HSE06-D3(BJ)//r²SCAN+rVV10 predicts that the etch step (*Si)GeHF2 + HF(g) + H2O(g) → *SiH + GeHF3(g) + H2O(g) (HF breaking the last Ge-Si back bond, with H2O as the proton's relay) on H-terminated Si(111) (one H per surface Si atom) (1.15 nm² cell) (remark: its k-points omit Γ, so the gap may be too wide) has a lowest unoccupied level of the slab (after the step, with any gaseous product gone, relative to vacuum) of -3.42 eV.